First-principles data

formula	system	functional	remark	largest carbon–tungsten–phosphorus bond angle [degrees]
gaseous W(CO)5(PMe3)⁻	doublet, anion of: pentacarbonyl(trimethylphosphine)tungsten	ωB97X-D3(BJ)	more diffuse functions might bind the anion more	179